Calculated properties

formula; case; functional; remark; quadrupole coupling C_Q of ¹⁷O [MHz]
amorphous oxide of In and Zn in the atomic ratio 1:3; "O atom (bonded to 2 In and 2 Zn; 2.92 Å from the defect) at an O vacancy holding one H (charge +1; as H on metal; the missing O was bonded to 4 Zn; nearest metals Zn at 1.9 Å, Zn at 2.0 Å, Zn at 2.0 Å, Zn at 3.0 Å and Zn at 3.5 Å)"; LAK on r2SCAN geometries; "such values missed their lab check; a learned potential made the glass; the sign means little, as η is near 1"; -2.20